Calculated properties

1. La<sub>8</sub>O<sub>4</sub>SeS<sub>7</sub> [P1]: PBEsol+D3(BJ) (remark: doubtful: it includes the strain energy of another functional's geometry) energy of mixing from La2OSe2 and La2OS2 in the P21/c structure 4.862 meV/atom